amorphous indium gallium zinc oxide with an atomic ratio of In:Ga:Zn = 1:3:2, O atom (bonded to 1 In and 2 Ga; 2.80 Å from the defect) at an O vacancy (charge +2; the missing O was bonded to 1 In, 1 Ga and 1 Zn; nearest metals Zn at 2.4 Å, In at 2.9 Å, Ga at 3.2 Å, Ga at 3.3 Å and Ga at 3.4 Å) by r2SCAN meta-GGA (remark: not checked against measurements; a learned potential made the glass; without the cell's charged background, about 0.2 eV higher per unit of positive charge; with the core hole its sign may differ) => initial-state O 1s binding-energy shift (relative to its element's mean in the defect-free film) 0.32 eV, initial-state O 1s binding-energy shift (relative to the same atom without the defect) 0.13 eV
B20 RhSn, geometry optimized at the r²SCAN level by LAK => ballistic conductance per area (across the (001) plane) 0.150 ×10¹⁵ S/m², ballistic conductance per area (across the (110) plane) 0.152 ×10¹⁵ S/m², ballistic conductance per area (across the (111) plane) 0.153 ×10¹⁵ S/m²